Computed values

We ran B2GP-PLYP-D3(BJ)//ωB97X-D3(BJ) on the gas-phase electron-impact dissociative ionization e + MoO2(NH2) → MoO(NH2)⁺ + O + 2e (remark: not checked against measurements) and found that its 0 K thermochemical limit for the reaction is 14.33 eV.